Simulation summary

GFN1-xTB (tight binding) run on CSi₃ (P3m1, trigonal) finished: minimum optical phonon frequency ω_min at the Γ point (imaginary modes negative) = 126.0 1/cm
PET-OMat-S (machine-learned potential) run on HfZrNi2Al2 (Amm2) finished: minimum optical phonon frequency ω_min at the Γ point (imaginary modes negative) = -40.28 1/cm
PBEsol run on CeOS (F4̄3m, cubic) finished: minimum optical phonon frequency ω_min at the Γ point (imaginary modes negative) = 137.4 1/cm
PBE run on Ga₄NP₃ (P4̄m2, tetragonal), +2.25% shear strain between [100] and [001] finished: minimum optical phonon frequency ω_min at the Γ point (imaginary modes negative) = 83.73 1/cm